First-principles data

Slack's formula on r²SCAN's elastic constants gives Ca3AlAs3 [Pnma] a lattice thermal conductivity at 300 K from the Slack model of 3.66 W/m·K.
Slack's formula on r²SCAN+U's elastic constants predicts that pyrophanite (MnTiO3) [R-3] has a lattice thermal conductivity at 300 K from the Slack model of 7.48 W/m·K.
Slack's formula on r²SCAN's elastic constants gives titanium orthosilicate [Cmmm] a lattice thermal conductivity at 300 K from the Slack model of 59.8 W/m·K.
Slack's formula on r²SCAN+U's elastic constants predicts that Na4CuO3 [Cc] has a lattice thermal conductivity at 300 K from the Slack model of 0.854 W/m·K.
Slack's formula on r²SCAN's elastic constants gives Ag2O3 [Fdd2] a lattice thermal conductivity at 300 K from the Slack model of 2.6 W/m·K.
Slack's formula on r²SCAN+U's elastic constants predicts that Tm2CuO4 [P21/c] has a lattice thermal conductivity at 300 K from the Slack model of 3.74 W/m·K.
Slack's formula on r²SCAN's elastic constants predicts that Na2PO3 [C2/m] has a lattice thermal conductivity at 300 K from the Slack model of 3.0 W/m·K.
Slack's formula on r²SCAN's elastic constants predicts that lanarkite (monobasic lead sulfate) has a lattice thermal conductivity at 300 K from the Slack model of 0.4 W/m·K.
Slack's formula on r²SCAN's elastic constants gives double perovskite Ca2ScSbO6 a lattice thermal conductivity at 300 K from the Slack model of 13.17 W/m·K.
Slack's formula on r²SCAN+U's elastic constants gives CaV3O8 [P21/m] a lattice thermal conductivity at 300 K from the Slack model of 4.51 W/m·K.
Slack's formula on r²SCAN+U's elastic constants predicts that Ba2AlV2F11 [P32] has a lattice thermal conductivity at 300 K from the Slack model of 0.6 W/m·K.
Slack's formula on r²SCAN's elastic constants gives wolframite indium tantalate [P2/c] a lattice thermal conductivity at 300 K from the Slack model of 6.1 W/m·K.
Slack's formula on r²SCAN's elastic constants predicts that SrZrO3 [Pnma] has a lattice thermal conductivity at 300 K from the Slack model of 11.2 W/m·K. As measured, it has a thermal conductivity of 0.0226 W/(cm K), or 2.26 W/(m K) (ceramic, 298.2 K, 88% dense).
Slack's formula on r²SCAN+rVV10's elastic constants predicts that InGeSe [R-3m] has a lattice thermal conductivity at 300 K from the Slack model of 3.3 W/m·K.
Slack's formula on r²SCAN's elastic constants gives PbGe2O6 [P-31m] a lattice thermal conductivity at 300 K from the Slack model of 15.0 W/m·K.
Slack's formula on r²SCAN's elastic constants gives SrAs2O6 [P63/mcm] a lattice thermal conductivity at 300 K from the Slack model of 5.7 W/m·K.
Slack's formula on r²SCAN's elastic constants predicts that Be2PN3 [Cmc21] has a lattice thermal conductivity at 300 K from the Slack model of 95.9 W/m·K.
Slack's formula on r²SCAN+rVV10's elastic constants predicts that cadmium diarsenide [I4122] has a lattice thermal conductivity at 300 K from the Slack model of 2.5 W/m·K.
Slack's formula on r²SCAN+U's elastic constants predicts that beta′-molybdenum(VI) oxide has a lattice thermal conductivity at 300 K from the Slack model of 8.3 W/m·K.
Slack's formula on r²SCAN's elastic constants predicts that Ga4GeSb2Te [I-4] has a lattice thermal conductivity at 300 K from the Slack model of 7.2 W/m·K.
Slack's formula on r²SCAN's elastic constants predicts that Ca4ZrO6 [R-3c] has a lattice thermal conductivity at 300 K from the Slack model of 2.9 W/m·K.
Slack's formula on r²SCAN+rVV10's elastic constants predicts that NaMo3Se3 [P63/m] has a lattice thermal conductivity at 300 K from the Slack model of 1.3 W/m·K.
Slack's formula on r²SCAN's elastic constants gives ZnBeO2 [Pna21] a lattice thermal conductivity at 300 K from the Slack model of 9.29 W/m·K.
Slack's formula on r²SCAN's elastic constants gives BaNdAl3O7 [Cmm2] a lattice thermal conductivity at 300 K from the Slack model of 4.2 W/m·K.
Slack's formula on r²SCAN's elastic constants predicts that SrCa2Y6O12 [P-6] has a lattice thermal conductivity at 300 K from the Slack model of 7.0 W/m·K.
Slack's formula on r²SCAN+rVV10's elastic constants predicts that Mg2ZnTe3 [Cc] has a lattice thermal conductivity at 300 K from the Slack model of 1.0 W/m·K.
Slack's formula on r²SCAN's elastic constants predicts that Mg3In2S6 [C2/m] has a lattice thermal conductivity at 300 K from the Slack model of 9.5 W/m·K.
Slack's formula on r²SCAN's elastic constants predicts that lutetium oxyfluoride [P21/c] has a lattice thermal conductivity at 300 K from the Slack model of 5.02 W/m·K.
Slack's formula on r²SCAN's elastic constants gives InS [Pnnm] a lattice thermal conductivity at 300 K from the Slack model of 3.2 W/m·K.
Slack's formula on r²SCAN+U's elastic constants gives LiVOF3 [P21] a lattice thermal conductivity at 300 K from the Slack model of 4.8 W/m·K.
Slack's formula on r²SCAN+U's elastic constants gives Cu2Nb2O7 [P-1] a lattice thermal conductivity at 300 K from the Slack model of 2.2 W/m·K.
Slack's formula on r²SCAN+U's elastic constants predicts that Zn3In2Te6 [C2] has a lattice thermal conductivity at 300 K from the Slack model of 2.1 W/m·K.